Simulation summary

[r2SCAN] AlB2-type MoB2, (11-20) face, 6.0 Å film: surface energy = 2.20 J/m2
[PBEsol] TiNbSi4 in Amm2, (010) surface, 5.3 Å film: surface energy = 2.19 J/m2
[PET-OMat-S+D3(BJ) (machine-learned potential)] CsTlClI in P4mm, (110) face, 3.4 Å film: surface energy = 0.16 J/m2
[SevenNet-l3i5 (machine-learned potential)] ZrP2 in Pnma, (010) face, 7.0 Å film: surface energy = 1.24 J/m2
[PBEsol] M'-LuTaO4 in P2/c, (010) face, 5.4 Å film: surface energy = 0.67 J/m2
[LDA] In2AlAs2Sb in Imm2, (100) face, 4.3 Å film: surface energy = 0.56 J/m2
[revPBE+D3(BJ)] pyrite-type MgTe2 in Pa-3, (111) surface, 4.1 Å film (remark: doubtful: it includes the strain energy of another functional's geometry): surface energy = 1.00 J/m2
[PET-OMat-S (machine-learned potential)] ordered In0.5Al0.5Bi in R-3m, (11-20) face, 8.5 Å film: surface energy = 0.33 J/m2
[PBEsol] TiO2-B, (100) face, 5.8 Å film: surface energy = 0.48 J/m2; vs measured: TiO2 (rutile, P42/mnm): mean surface energy = 2.2 J/m² (surface enthalpy)
[PBEsol] rutile HfO2 in P42/mnm, (001) surface, 4.8 Å film (remark: doubtful: it includes the strain energy of another functional's geometry): surface energy = 2.60 J/m2
[PBEsol] InAl2P3 in P3m1, (11-20) face, 5.9 Å film: surface energy = 0.89 J/m2
[r2SCAN+D3(BJ)-ATM] ordered CuAl0.5Ga0.5O2 in P-3m1, (11-20) face, 5.9 Å film: surface energy = 1.40 J/m2
[PBE] MnIrSi in Pnma, (010) face, 7.7 Å film: surface energy = 2.15 J/m2
[PET-OMat-S+D3(BJ) (machine-learned potential)] Ga6P3Sb2As in C2, (100) surface, 12.3 Å film: surface energy = 0.73 J/m2
[PBEsol] CsTlI2 in P-3m1, (10-10) surface, 4.5 Å film (remark: doubtful: it includes the strain energy of another functional's geometry): surface energy = 0.11 J/m2
[PBEsol] delta-WN in P-6m2, (11-20) face, 7.1 Å film: surface energy = 2.13 J/m2
[vdW-DF-cx] ordered AlP0.5As0.5 in R3m, (11-20) face, 15.8 Å film (remark: doubtful: it includes the strain energy of another functional's geometry): surface energy = 1.04 J/m2
[PBE] Lu2Si2O7 in C2/m, (110) face, 15.8 Å film (remark: doubtful: it includes the strain energy of another functional's geometry): surface energy = 0.96 J/m2
[PBEsol] NbAsP in C2/m, (100) face, 4.0 Å film (remark: doubtful: it includes the strain energy of another functional's geometry): surface energy = 1.51 J/m2
[MACE-MPA-0 (machine-learned potential)] γ-TiCu, (110) face, 6.6 Å film: surface energy = 1.68 J/m2
[PET-MAD-S 1.6 (machine-learned potential)] wurtzite CdSe in P63mc, (10-10) surface, 11.4 Å film: surface energy = 0.32 J/m2
[PBEsol+D3(BJ)] ordered Cd0.75Zn0.25Se in Cm, (010) face, 6.3 Å film (remark: doubtful: it includes the strain energy of another functional's geometry): surface energy = 0.61 J/m2
[r2SCAN] NbTiN2 in P-3m1, (10-10) surface, 5.0 Å film (remark: doubtful: it includes the strain energy of another functional's geometry): surface energy = 1.93 J/m2
[PW91] BiS2 in C2/m, (001) surface, 13.2 Å film: surface energy = 0.14 J/m2
[PBEsol] WRh3 in P63/mmc, (0001) surface, 8.8 Å film (remark: doubtful: it includes the strain energy of another functional's geometry): surface energy = 2.95 J/m2
[PBE] MnP-type PtGe in Pnma, (100) face, 11.5 Å film (remark: doubtful: it includes the strain energy of another functional's geometry): surface energy = 1.26 J/m2
[PBEsol] PdNiGeSi in Pmc21, (010) face, 17.8 Å film: surface energy = 1.85 J/m2
[PBE] Si2CN4 in Aea2, (100) surface, 8.3 Å film: surface energy = 1.22 J/m2
[PET-OMAD-S (machine-learned potential)] Mg2ZnO3 in Immm, (001) surface, 4.5 Å film: surface energy = 2.32 J/m2
[PBEsol+D3(BJ)] ordered Cd0.5Zn0.5Se in R3m, (11-20) face, 6.2 Å film: surface energy = 0.68 J/m2
[PET-OMat-S (machine-learned potential)] Ni2CuAl in Pmm2, (110) surface, 8.3 Å film: surface energy = 1.51 J/m2
[Tersoff (force field)] ZnO in F-43m, (110) face, 9.7 Å film: surface energy = 0.65 J/m2